Simulation summary

- bare Ru(0001), reaction NiCp2 → C10H9Ni* + H* (by C-H scission; NiCp2 = bis(cyclopentadienyl)nickel) at a full inhibitor layer of aniline (bound by aniline → C6H6N* + ½ H2; 1.9 per nm²), 1.57 nm² cell, gas at 10 Pa: transition-state theory on rev-vdW-DF2//r2SCAN+rVV10 (remark: not checked against measurements; from a constrained structure, not a true saddle; the top may be a constrained point on the way into the layer; with estimated vibrations) log10[k(250 °C)/s⁻¹] for the adsorbed precursor state reacting 10.5, log10(k_rev/s⁻¹) at 250 °C 4.0, log10 of the reactive sticking probability at 250 °C -0.4
- methylated a-SiO2 representing SiOCH, with surface densities of 2.8 nm⁻² for Si-CH3 and 1.4 nm⁻² for OH, reaction O-[C3H9Si]* + NiCp2 → O-Ni(C5H5)* + [C3H9Si]C5H5 (NiCp2 = bis(cyclopentadienyl)nickel) at a full inhibitor layer of (dimethylamino)trimethylsilane (bound by SiMe3(NMe2) + H* → SiC3H9* + C2H7N; 0.7 per nm²), 1.45 nm² cell, gas at 10 Pa: transition-state theory on rev-vdW-DF2//r2SCAN+rVV10 (remark: not checked against measurements; an unconfirmed saddle; its electronic state is in doubt; one patch of a glass that a learned potential made; the slab may have a lower form; with estimated vibrations) log10[k(250 °C)/s⁻¹] for the adsorbed precursor state reacting -13.8
- bare copper(111), reaction [C4H9S]* + SiH2(NEt2)2 → NEt2* + [C4H9S]SiH2(NEt2) (SiH2(NEt2)2 = bis(diethylamino)silane) at a full inhibitor layer of butanethiol (bound by BuSH → C4H9S* + ½ H2; 6.1 per nm²), less one molecule per cell,, 1.48 nm² cell, gas at 10 Pa: transition-state theory on optB88-vdW//r2SCAN+rVV10 (remark: not checked against measurements; from a constrained structure, not a true saddle; with estimated vibrations) log10[k(250 °C)/s⁻¹] for the adsorbed precursor state reacting -25.8
- TiN(111), with a full layer of O in the places of the next N, and H on one O in three, reaction O-H* + Ru(cymene)(chd) → O-Ru(chd)(cymene·H)* (Ru(cymene)(chd) = (1,3-cyclohexadiene)(p-cymene)ruthenium), 0.93 nm² cell, gas at 10 Pa: transition-state theory on rev-vdW-DF2//r2SCAN+rVV10 (remark: this method missed its lab check on sticking probabilities; crowded by its periodic images; from a constrained structure, not a true saddle; with estimated vibrations) log10[k(250 °C)/s⁻¹] for the adsorbed precursor state reacting 1.0